DFT results

rev-vdW-DF2 gives ZnI2 in I41/acd a shortest I-Zn distance of 2.630 Å.